{"compound": "a regular C-C bond near the interface of SiO2 on the polar faces of 4H-SiC (model 4)", "system": "1.1 Å into the 4H-SiC from interface 1, the Si face, (0001), of 4H-SiC against SiO2", "method": "HISS", "remark": "one site in one model; shallow levels aren't counted; the defect moves or rebonds away from this site", "stable charge with the Fermi level at the VBM of 4H-SiC [e]": 2, "stable charge with the Fermi level at the CBM of 4H-SiC [e]": 0.00}